Task: estimate the r2SCAN with independent particles and HSEsol's gap result for CuGaTeS in No. 9 (gap: own, wavelength: 1000, thickness: 500).
Answer: variation of the optical absorption onset with polarisation 0.23 eV, abs. coeff. (1000 nm) 0.00 per μm, theoretical maximum solar cell efficiency for a film 500 nm thick 23.9 % and electronic contribution to the relative permittivity at the independent-particle level 8.49

Task: estimate the r2SCAN+U with independent particles and r2SCAN+U's gap result for CuNiMnO4 in No. 95.
Answer: variation of the optical absorption onset with polarisation 0.13 eV, electronic contribution to the relative permittivity at the independent-particle level 8.66, abs. coeff. (589 nm) 12.04 per μm and theoretical maximum solar cell efficiency for a film 30 nm thick 4.72 %

Q: What does r2SCAN with independent particles and HSE06's gap give for K3Lu(PO4)2 in P-3 (gap: HSE06, wavelength: 589, thickness: 500)?
A: The variation of the optical absorption onset with polarisation is 0.13 eV, the abs. coeff. (589 nm) is 0.00 per μm, the theoretical maximum solar cell efficiency for a film 500 nm thick is 0.0 %, the electronic contribution to the relative permittivity at the independent-particle level is 2.60 and the Abbe number (νd) is 72.5.

Task: estimate the r2SCAN+U with independent particles and r2SCAN+U's gap result for cavoite (CaV3O7).
Answer: variation of the optical absorption onset with polarisation 0.14 eV, electronic contribution to the relative permittivity at the independent-particle level 4.31, abs. coeff. (589 nm) 0.00 per μm and theoretical maximum solar cell efficiency for a film 30 nm thick 2.11 %

Task: estimate the r2SCAN with independent particles and HSE06's gap result for Ba3SeO6 in No. 148 (gap: HSE06, wavelength: 198, thickness: 500).
Answer: variation of the optical absorption onset with polarisation 0.02 eV, abs. coeff. (198 nm) 25.93 per μm, theoretical maximum solar cell efficiency for a film 500 nm thick 0.0 %, electronic contribution to the relative permittivity at the independent-particle level 3.72 and Abbe number (νd) 43.2

Task: estimate the r2SCAN+rVV10 with independent particles and HSE06's gap result for Cu4TiSe4 in No. 121.
Answer: variation of the optical absorption onset with polarisation 0.00 eV, electronic contribution to the relative permittivity at the independent-particle level 9.15, theoretical maximum solar cell efficiency for a film 500 nm thick 10.7 % and abs. coeff. (589 nm) 0.00 per μm

Q: What does r2SCAN+rVV10 with independent particles and HSE06's gap give for Mg3HgSe4 in No. 215 (gap: HSE06, wavelength: 589, thickness: 500)?
A: The variation of the optical absorption onset with polarisation is 0.00 eV, the abs. coeff. (589 nm) is 0.00 per μm, the theoretical maximum solar cell efficiency for a film 500 nm thick is 15.1 % and the electronic contribution to the relative permittivity at the independent-particle level is 5.29.

Task: estimate the r2SCAN+D4 with independent particles and HSE06's gap result for YSb3Te6 in No. 11.
Answer: variation of the optical absorption onset with polarisation 0.14 eV, theoretical maximum solar cell efficiency for a film 500 nm thick 19.4 %, electronic contribution to the relative permittivity at the independent-particle level 18.01 and abs. coeff. (589 nm) 40.07 per μm